Li$_{4}$SnPbI$_{8}$ in P$\bar{1}$
functional: GGA-PBEsol
energy of mixing from Li2SnI4 and Li2PbI4 in the C2/m structure: 0.139 meV/atom